Simulation summary

When the gas-phase reaction Ni(CO)3(NMe3) → Ni(CO)2(NMe3) + CO is calculated with a collision-limit estimate on CCSD(T)//PBE0-D3(BJ) (remark: not checked against measurements; the program warned about an electronic state), the upper-limit estimate of log10(k∞ / s⁻¹) at T = 200 °C is 5.6, the upper-limit estimate of log10(k∞ / s⁻¹) at T = 300 °C is 7.9 and the upper-limit estimate of log10(k∞ / s⁻¹) at T = 400 °C is 9.5.